pristine amorphous HfO<sub>2</sub>, tricarbonyl(2,3-dimethylbutadiene)ruthenium adsorbed, cell footprint 1.19 nm², gas pressure set to 10 Pa by transition-state theory on rev-vdW-DF2//r2SCAN+rVV10 (remark: this method missed its lab check on desorption; one patch of a glass that a learned potential made) -> log10 θ<sub>mol</sub>,eq (fractional, non-reactive) at 250 °C -5.8
bare TiN(100), reaction MoO2Cl2 → MoO2Cl* + Cl* at a full inhibitor layer of butanoic acid (bound by nPrCOOH → C4H7O2* + ½ H2; 5.6 per nm²), 1.78 nm² cell by rev-vdW-DF2//r2SCAN+rVV10 (remark: not checked against measurements; from a constrained structure, not a true saddle; its electronic state is in doubt; the adsorbed precursor is ionized, so this holds only at about one per cell) -> transition-state energy relative to the adsorbed state 3.37 eV